With r²SCAN+rVV10, we obtain for orthorhombic antipolar Hf$_{0.5}$Zr$_{0.5}$O$_2$ (space group No. 61, Pbca) containing scandium on 12.5% of its cation sites and charge-balancing oxygen vacancies on 3.12% of its O sites (in-plane lattice fixed to the polar phase's (111) plane at 0% biaxial strain, most stable orientation of this phase, one Hf$_{14}$Zr$_{14}$Sc$_4$O$_{62}$ special quasirandom structure) an effective coordination number of Sc of 6.4, a mean bond length of Sc of 2.138 Å, an effective coordination number of Hf of 6.7, a mean bond length of Hf of 2.126 Å, an effective coordination number of Zr of 6.6 and a mean bond length of Zr of 2.141 Å.

With r²SCAN+rVV10, we obtain for Sc,P-codoped polar orthorhombic HfO$_2$ (Pca2₁) with 3.12% Sc and 3.12% P on the cation sites (stress-free, Hf$_{30}$ScPO$_{64}$ SQS supercell, one configuration) an effective coordination number of Sc of 6.5, a mean bond length of Sc of 2.159 Å, an effective coordination number of Hf of 6.6, a mean bond length of Hf of 2.124 Å, an effective coordination number of P of 4.0 and a mean bond length of P of 1.570 Å.